Computed values

compound, case, functional, remark, binding energy per atom relative to isolated adatoms (positive = bound) [eV], energy cost of splitting off one atom as an isolated adatom [eV], formation energy per metal atom (reference: bulk metal) [eV], "E_bind per atom, free-atom reference (positive = stable) [eV]", energy to split into supported clusters of 4 and 2 atoms [eV], energy to split into supported clusters of 3 and 3 atoms [eV]
"Ni_6 on TiN(111):NH, with NH in all sites of the next N layer", "lowest total energy among the structures sampled, no cluster-surface reaction", r2SCAN+rVV10, "this method missed its lab check; a larger cell may hold a lower, longer shape; rests on an intact structure that is metastable against reacting with the surface; an idealized termination", 0.06, 0.17, 1.83, 3.02, 0.22, -2.25